Computed values

Compound  Symmetry  Method  Enthalpy of formation [eV atom⁻¹]
tetragonal CuBaTe2  I-4m2, No. 119  WC  -0.86